We ran r²SCAN on the (211) tetragonal Ni4HfP2 surface (P42/mnm) (treated as non-magnetic) and found that its vacuum work function is 4.58 eV.
We ran r2SCAN+rVV10 on the (11-23) rhombohedral Al7Au3Ho surface (R-3c) and found that its vacuum work function is 4.13 eV.
When the (210) orthorhombic CoZrP surface (Pnma) (treated as non-magnetic) is calculated with r2SCAN+rVV10, the vacuum work function is 4.01 eV.
When the (103) tetragonal W2B surface (I4/mcm) is calculated with r²SCAN, the vacuum work function is 4.67 eV.